In2BiSb (P-4m2)
functional: PET-OMAD-S (machine-learned potential)
speed of sound (shear waves, polycrystal): 1.656 km s⁻¹
Debye temperature derived from elastic moduli: 166.3 K

Au5Pd (P4/mmm)
functional: SOGGA
ΔEf: -0.04 eV per atom

Ta2NbTi3C3 (P3m1)
functional: DFT (LDA)
theoretical band gap: 0.00 eV

LaYSn2 (P4/mmm)
functional: PET-OMat-S (machine-learned potential)
ΔEf: -0.69 eV per atom